Calculations on Si-site Ag in β-silicon nitride [P63/m] with HSE06 (remark: less sure for a partly filled d or f shell; the host's gap may be too narrow) yield a triple acceptor level (-2/-3) above E_v of 3.19 eV and a triple acceptor level (-2/-3) below E_c of 2.58 eV.

Calculations on Al-site Sb in α-aluminum oxide [R-3c] (net spin 1 μB at charge -3 and 0 μB at charge -4, in a metastable form at charge -4) with DD-r²SCAN (remark: one charge is never the lowest (negative U); an unsure charge correction) yield a transition level (-3/-4) above E_v of 9.00 eV and a transition level (-3/-4) below E_c of 1.15 eV.

Calculations on Be-site Ta in wurtzite beryllia [P63mc] with DD-RSH-CAM (remark: spin-orbit coupling matters here, and is left out; less sure for a partly filled d or f shell; a charge may not be stable; an unsure finite-size correction; the host's gap may be too wide) yield a transition level (-4/-5) above E_v of 11.38 eV and a transition level (-4/-5) below E_c of 0.29 eV.

With HISS, we obtain for a vacancy in diamond-cubic germanium (net spin 1 μB at charge -3 and 0 μB at charge -4) (remark: this method missed its lab check) a transition level (-3/-4) above E_v of 0.94 eV and a transition level (-3/-4) below E_c of 0.12 eV.

With r²SCAN with HSE06 band edges, we obtain for a Cl interstitial in tetragonal perovskite BTO (remark: the perfect host is probably unstable at 0 K; a lower state may be missing; the guest may have taken a host atom's site; the host's gap is unsure; the carriers probably lie mostly on the host's atoms) a transition level (+1/-1) above E_v of 2.33 eV and a transition level (+1/-1) below E_c of 0.97 eV.

Calculations on Si-site Mo in 3C-silicon carbide [F-43m] (in its lowest form at each charge) with HSE06 (remark: not checked against measurements) yield a donor level (+1/0) above E_v of 1.27 eV, a d(E_T − E_V)/dp, +1/0 level of 10 meV/GPa and a pressure coefficient of E_C − ε(+1/0) of -13 meV/GPa.

With r²SCAN, we obtain for As on N's site next to F on N's site in wurtzite GaN [P63mc] (in its lowest form at each charge) (remark: its two charges lie on unlike sites or axes; not checked against measurements) a transition level (+2/0) above E_v of 1.64 eV, a d(E_T − E_V)/dp, +2/0 level of -4 meV/GPa and a pressure coefficient of E_C − ε(+2/0) of 40 meV/GPa.

With DD-RSH-CAM + a hydrogenic model with r²SCAN's band mass, we obtain for O-site Cl in β-gallium(III) oxide (on the 4i site with 3 Ga neighbours at a mean 1.91 Å) (remark: the host's gap may be too wide; this method missed its lab check) a donor level (+1/0) above E_v of 5.71 eV and a donor level (+1/0) below E_c of 0.03 eV.

With DD-RSH-CAM, we obtain for O-site P in hexagonal lanthana [P-3m1] (on the 2d site with 4 La + 3 O neighbours at a mean 2.60 Å) (remark: r2SCAN misplaces the host's 4f levels; an unsure finite-size correction; the host's gap may be too wide; this method missed its lab check) a transition level (+5/-1) above E_v of 3.69 eV and a transition level (+5/-1) below E_c of 2.59 eV.

Calculations on O-site N in monoclinic hafnia [P21/c] (on the O site with 4 Hf neighbours at a mean 2.20 Å, net spin 1 μB at charge 0 and 0 μB at charge -1, in a metastable form at charge 0) with DD-r²SCAN (remark: one charge is never the lowest (negative U)) yield an acceptor level (0/-1) above E_v of 1.99 eV and an acceptor level (0/-1) below E_c of 4.59 eV.

With dielectric-dependent range-separated hybrid r²SCAN, we obtain for Cl on Bi's site in free-standing monolayer BiOCl (remark: one charge is never the lowest in HSE06 (negative U); such values missed their lab check) an acceptor level (0/-1) above E_v of 2.55 eV, an acceptor level (0/-1) below E_c of 2.38 eV and a (0/-1) charge transition level relative to the vacuum level of -6.26 eV.

With r²SCAN+rVV10 on r²SCAN geometries, we obtain for an Ga atom inserted into amorphous Si4O5N2 (mean over cells' lowest sites) (remark: not checked against measurements; a learned potential made the glass; charge or spin leaves the guest in some cells; inside a band) a triple donor level (+3/+2) above E_v of -0.19 eV.

Calculations on Si-site Tc in zincblende Si0.5Ge0.5 (an ordered alloy, net spin 2 μB at charge +1 and 1 μB at charge 0) with r²SCAN (remark: one charge would lose its carrier to a band; this method missed its lab check) yield a donor level (+1/0) above E_v of -0.10 eV and a donor level (+1/0) below E_c of 0.87 eV.

With r²SCAN with HSE06 band edges, we obtain for Zr-site Be in ferroelectric orthorhombic zirconium dioxide (remark: the host's gap may be too narrow; the carriers probably lie mostly on the host's atoms) a transition level (0/-2) above E_v of 1.50 eV and a transition level (0/-2) below E_c of 3.99 eV.

Calculations on an extra Ga atom in amorphous SiO2 of ordinary density, built by bond switching (mean over cells' lowest sites) with PBEsol on r²SCAN geometries (remark: not checked against measurements; the glass is a bond-switching model; inside a band) yield a transition level (+3/+1) above E_v of -0.09 eV.

Calculations on Zr-site Cu in ordered Hf0.5Zr0.5O2 [P21] (an ordered alloy) with G₀W₀@r²SCAN + r²SCAN relaxation energies (remark: less sure for a partly filled d or f shell; the carriers may be the host's own; a charge may not be stable; the host's gap may be too narrow; not converged with the cell's size; not checked against measurements) yield a triple donor level (+3/+2) above E_v of 0.44 eV.

With DD-r²SCAN, we obtain for Li on Zn's site next to Li on Zn's site in InGaZnO4 [P2/m] (with its cations ordered, in its lowest form at each charge) (remark: the pair may not be bound; not checked against measurements) a double acceptor level (-1/-2) above E_v of 1.91 eV, a d(E_T − E_V)/dp, -1/-2 level of -12 meV/GPa and a pressure coefficient of E_C − ε(-1/-2) of 35 meV/GPa.

With G₀W₀@r²SCAN + r²SCAN relaxation energies, we obtain for substitutional Ba in c-silicon (remark: not converged with the cell's size; not checked against measurements) a donor level (+1/0) above E_v of 0.59 eV and an acceptor level (0/-1) above E_v of 0.94 eV. Measurements on Si (Fd-3m) find a defect level below the conduction band of 0.32 eV (for Ba, donor) and a defect level above the valence band of 0.5 eV (for Ba, acceptor).

With r²SCAN with HSE06 band edges, we obtain for Mg-site In in normal spinel magnesium aluminum oxide (remark: the host's gap may be too narrow; this method missed its lab check) a donor level (+1/0) above E_v of 5.88 eV, a donor level (+1/0) below E_c of 1.31 eV, an acceptor level (0/-1) above E_v of 6.53 eV and an acceptor level (0/-1) below E_c of 0.65 eV.

With rev-vdW-DF2, we obtain for Cl_S–V_S complex with both defects in the same S plane of free-standing monolayer 2H-WS2 (remark: such values missed their lab check) a donor level (+1/0) above E_v of 0.73 eV, a donor level (+1/0) below E_c of 1.14 eV, a (+1/0) charge transition level relative to the vacuum level of -5.20 eV, an acceptor level (0/-1) above E_v of 1.68 eV, an acceptor level (0/-1) below E_c of 0.18 eV and a (0/-1) charge transition level relative to the vacuum level of -4.25 eV.

With HSE06 + a hydrogenic model with r²SCAN's band mass, we obtain for Sr-site As in cubic STO (remark: the host's gap is unsure) a donor level (+1/0) above E_v of 3.33 eV and a donor level (+1/0) below E_c of 0.00 eV.

With HSE06, we obtain for Si-site Co in sinoite (disilicon dinitride oxide) (remark: less sure for a partly filled d or f shell; the host's gap may be too narrow; this method missed its lab check) a donor level (+1/0) above E_v of 0.13 eV, a donor level (+1/0) below E_c of 6.46 eV, an acceptor level (0/-1) above E_v of 1.31 eV, an acceptor level (0/-1) below E_c of 5.29 eV, a double acceptor level (-1/-2) above E_v of 3.53 eV and a double acceptor level (-1/-2) below E_c of 3.06 eV.

Calculations on a Ni interstitial in Ta3N5 (tantalum(V) nitride) [Cmcm] with G₀W₀@r²SCAN + r²SCAN relaxation energies (remark: a lower state may be missing; less sure for a partly filled d or f shell; not converged with the cell's size; not checked against measurements) yield a donor level (+1/0) above E_v of 1.69 eV.

With HISS, we obtain for a H interstitial neighboring Si-site Mg in α-quartz silicon dioxide (net spin 0 μB at charge +1 and 1 μB at charge 0, in a metastable form at charge +1) (remark: it has rearranged away from the named sites; this method missed its lab check) a donor level (+1/0) above E_v of 2.12 eV and a donor level (+1/0) below E_c of 6.85 eV.

Calculations on Pd on Y's site in cubic Y2O3 [Ia-3] (on the 8a site with 6 O neighbours at a mean 2.28 Å) with G₀W₀@r²SCAN + r²SCAN relaxation energies (remark: less sure for a partly filled d or f shell; the host's gap may be too narrow; not converged with the cell's size; not checked against measurements) yield a donor level (+1/0) above E_v of 2.54 eV.

Calculations on Re on W's site beside a vacancy of Se in free-standing monolayer 2H-WSe2 with r²SCAN+rVV10 + SOC (remark: such values missed their lab check) yield a donor level (+1/0) above E_v of 0.06 eV, a donor level (+1/0) below E_c of 1.35 eV, a (+1/0) charge transition level relative to the vacuum level of -5.03 eV, an acceptor level (0/-1) above E_v of 1.15 eV, an acceptor level (0/-1) below E_c of 0.26 eV and a (0/-1) charge transition level relative to the vacuum level of -3.94 eV.

Calculations on a vacancy of As next to a vacancy of Ga in zinc-blende GaAs [F-43m] (in its lowest form at each charge) with DD-r²SCAN yield a donor level (+1/0) above E_v of 0.12 eV, a d(E_T − E_V)/dp, +1/0 level of -19 meV/GPa and a pressure coefficient of E_C − ε(+1/0) of 133 meV/GPa.

With r²SCAN+rVV10 with HSE06 band edges, we obtain for a Si interstitial in hexagonal boron nitride (remark: a lower state may be missing; a charge may not be stable; an unsure finite-size correction; the host's gap may be too narrow) a triple acceptor level (-2/-3) above E_v of 5.44 eV and a triple acceptor level (-2/-3) below E_c of 0.08 eV.

Calculations on O-site P in rocksalt magnesia (net spin 0 μB at charge +3 and 1 μB at charge +2) with HISS (remark: it has rearranged away from the named sites; one charge is never the lowest (negative U); this method missed its lab check) yield a triple donor level (+3/+2) above E_v of 3.18 eV and a triple donor level (+3/+2) below E_c of 4.63 eV.

Calculations on an Pb atom inserted into amorphous Al2O3 (mean over cells' lowest sites) with r²SCAN (remark: not checked against measurements; a learned potential made the glass; charge or spin leaves the guest in some cells) yield a transition level (+2/0) above E_v of 2.90 eV.

With HSE06, we obtain for a N interstitial in ordered In0.75Al0.25As [P-43m] (an ordered alloy) (remark: a lower state may be missing; spin-orbit coupling matters here, and is left out; this method missed its lab check) a donor level (+1/0) above E_v of 0.30 eV and a donor level (+1/0) below E_c of 0.74 eV.

With r²SCAN, we obtain for a N interstitial in diamond (carbon) (in its lowest form at each charge) an acceptor level (0/-1) above E_v of 3.49 eV, a d(E_T − E_V)/dp, 0/-1 level of 1 meV/GPa and a pressure coefficient of E_C − ε(0/-1) of 4 meV/GPa.